Task: estimate the DFT-r2SCAN result for an In atom (with a share of the trapped electrons; neighbours O at 2.06, 2.13, 2.15 and 2.45 Å; nearest metal Ga at 2.82 Å; 1.82 Å from the defect) at an O vacancy (charge 0; the missing O was bonded to 2 In and 2 Ga; nearest metals Ga at 1.5 Å, In at 1.8 Å, In at 2.2 Å, Ga at 2.5 Å and Ga at 3.7 Å) in In-Ga-O in the amorphous phase (In:Ga at. ratio 1:2) (remark: such values missed their lab check, which had only other elements; a learned potential made the glass).
Answer: ¹¹⁵In quadrupolar coupling constant C_Q 358 MHz and η_Q 0.61

Task: estimate the LAK + Landauer transport result for Sc at the Σ13 (431)[-111] symmetric tilt grain boundary in bcc Mo (substituting for Mo, 3.95 solute atoms per nm²) (remark: the same calculation in r2SCAN missed its lab check on pure metals' clean boundaries; may not be converged).
Answer: ΔRA relative to the clean boundary 0.118 fΩ m², ASR (area-specific resistance) 0.981 fΩ m², ⟨R⟩, average electron reflection probability 52.8 % and Landauer G/A 0.5378 ×10¹⁵ S/m²

Q: What does DFT-HSE06 give for La_{Hf}–Y_{Hf} in hafnium(IV) silicate in I41/amd, no. 141 (global-minimum configuration found for each charge state) (remark: the supercell may bias an open shell's anisotropy; it may have changed its form; not checked against measurements)?
A: The ε(0/-1) − E_VBM at +2% biaxial (001) strain is 0.439 eV.

Task: estimate the HSE06 on r2SCAN+rVV10 geometries result for layered hexagonal (held flat) Al0.75Sc0.25N with Zr on 6.25% of the cation sites and compensating vacancies on 2.08% of the cation sites (clamped to the wurtzite phase's (0001) plane at +2% biaxial strain, one quasi-random Al32Sc12Zr3N48 cell) (remark: not checked against measurements).
Answer: highest occupied eigenvalue with the wurtzite film's set to zero (anion alignment) 0.65 eV and conduction band minimum relative to that of the wurtzite film, aligned at the anions -0.20 eV

Q: What does r2SCAN+rVV10 give for polar o-HfO2 co-doped on the cation sublattice with Y (3.12%) and P (3.12%) (zero external stress, random alloy modelled by one Hf30YPO64 SQS)?
A: The ρ is 10.102 g/cm^3 and the effective polar-mode frequency is 305 cm-1.

Task: estimate the DFT-r2SCAN result for Pd in Fm-3m (in tension along [111], other stresses relaxed) (remark: a lower, probably false magnetic state was set aside).
Answer: transverse strain ε_⊥ orthogonal to [1-10] and the load under an applied tensile strain of 1% -0.3 %, transverse strain ε_⊥ orthogonal to [1-10] and the load under an applied tensile strain of 2.5% -0.8 %, transverse strain ε_⊥ orthogonal to [1-10] and the load under an applied tensile strain of 5% -1.5 % and transverse strain ε_⊥ orthogonal to [1-10] and the load under an applied tensile strain of 7.5% -2.0 %

Task: estimate the r2SCAN+rVV10 result for the reaction Si-O + H2 → Si-H + H-O of one molecule with one Si-O bond in densified amorphous SiO2 (at one 1.61 Å bond picked as typical, with the attacked Si bonded to 4 O, and the leaving O to 2 Si at an angle of 142° to the bond, at the transition state) (remark: the glass is a bond-switching model).
Answer: partial charge of the attacked silicon from Bader analysis 3.20 e, Bader charge on the leaving O atom -1.52 e, partial charge (Bader) on the attacking H of the molecule -0.61 e and net Bader charge on the transferring H 0.57 e

Q: What does r2SCAN on HSE06 geometries give for N_{O}–H_{i} in theta-aluminum(III) oxide (charge -1, spin 1/2, on the O site with 3 Al at a mean 1.83 Å, about Cs symmetry, nucleus: Al with 6 O at 1.82 to 2.01 Å, 4.1 Å from the atom with the most spin, mean of 2 alike) (remark: this charge is never the stable one)?
A: The aluminum-27 nuclear quadrupole coupling eQV_zz/h is -3.85 MHz and the net spin within the atom's Voronoi cell is 0.007 electrons.

Q: What does DFT-HSE06 give for aluminum adatom on free-standing single-layer 1T-SnS2 (remark: the same atoms are lower as another defect; such sites, shapes and spins missed their lab check)?
A: The M_tot (spin only, q = -1) is 0.0 Bohr magnetons, the nearest-neighbour Al–S distance in charge state -1 is 2.21 Å and the Bader partial charge on the Al atom, cell charge -1 is 2.24 e.

Task: estimate the r2SCAN+rVV10 result for a single Nb adatom on the Ta(100) surface.
Answer: distance to the closest Ta atom at the transition state for the easiest surface hop 2.38 Å, vertical distance above the clean surface's outermost atom at the saddle of the minimum-barrier hop 1.21 Å, QTAIM (Bader) charge at the saddle point of the lowest-barrier hop -0.13 e and magnitude of the adatom's Hirshfeld magnetic moment (spin only) at the easiest hop's transition state 0.00 Bohr magnetons

Task: estimate the DFT-HSE06 result for Lu_{Hf}–Sc_{Hf} in monoclinic hafnium(IV) oxide (charge -1, spin 1/2, about C1 symmetry, nucleus: O with 2 Hf at 2.00 to 2.09 Å and 1 Lu at 2.14 Å, 2.88 Å from the atom with the most spin) (remark: this charge is never the stable one).
Answer: ¹⁷O isotropic hyperfine coupling constant -4.06 MHz, uniaxial hyperfine constant b of the oxygen-17 nucleus (A∥ = a + 2b) -3.66 MHz, C_Q(¹⁷O) 0.99 MHz, quadrupolar asymmetry parameter η_Q 0.13, net spin within the atom's Voronoi cell 0.019 electrons and s-orbital spin population in the atom's PAW sphere 0.001 electrons

Q: What does HSE06 on r2SCAN geometries give for a Zn atom (bonded to 4 O at 1.94 to 2.14 Å) (the higher in coupling of 2 such) in Ga-Zn-O in the amorphous phase (Ga:Zn at. ratio 1:1) (melt-quench model no. 4, without defects) (remark: such values missed their lab check; a learned potential made the glass)?
A: The C_Q(⁶⁷Zn) is 18.5 MHz.

Q: What does LDA on rescaled PBEsol geometries give for the step along [010] on the (100) surface of W in Im-3m (unreconstructed, one layer high, from the vicinal (701) surface with terraces 11.1 Å wide) (remark: the same calculation in r2SCAN+rVV10 missed its lab check; not converged with the slab's thickness or the k-mesh; the unreconstructed terrace may be unstable against steps)?
A: The formation energy per step-edge period is -36 meV and the step energy per unit length is -11.5 meV/Å.

Task: estimate the ωB97M(2) with measured sublimation enthalpies result for Co(s) growth from the gas-phase reactants Co(CH2CHCH2)(CO)3 + 3 HCOOH with 9 CO and 11/2 H2 as gaseous by-products (remark: the same calculation in ωB97M-V missed its lab check).
Answer: change in enthalpy on reaction, ΔH, at 298 K 8.12 eV

Q: What does transition-state theory on RPBE//r2SCAN+rVV10 give for the reaction Sb(CH3)3(g) → Sb(CH3)2* + CH3* (dissociative adsorption; Sb(CH3)2 goes to the As atom and CH3 to the Ga atom) at a threefold atom at the trench's edge and the dimer atom that it bears (bare Ga and bare As) on clean GaAs(001) with the β2(2×4) reconstruction (surface cell area 2.55 nm²) (remark: r2SCAN+rVV10 missed its lab check on barriers; a higher saddle may lie on the way; a lower path may exist)?
A: The log10 of the rate in s⁻¹ per unoccupied site for gas-phase reactant at 1 Torr crossing the barrier at 400 °C is -11.9, the log10 of the rate in s⁻¹ per unoccupied site for gas-phase reactant at 1 Torr crossing the barrier at 550 °C is -9.6 and the log10 of the rate in s⁻¹ per unoccupied site for gas-phase reactant at 1 Torr crossing the barrier at 700 °C is -8.0.

Q: What does harmonic transition-state theory on RPBE//rev-vdW-DF2 give for the reaction HfNF* + H* → HfN* + HF* on Hf/N-terminated HfN(100) (remark: freeing the products takes more than this barrier; a lower minimum lies just before the saddle; only an estimate, as no saddle converged; a reactant or product has no intact minimum)?
A: The common logarithm of the rate constant of the forward reaction in s⁻¹ per site, at 200 °C and unit coverages is -15.5, the common logarithm of the rate constant of the forward reaction in s⁻¹ per site, at 300 °C and unit coverages is -10.5 and the common logarithm of the rate constant of the forward reaction in s⁻¹ per site, at 400 °C and unit coverages is -6.9.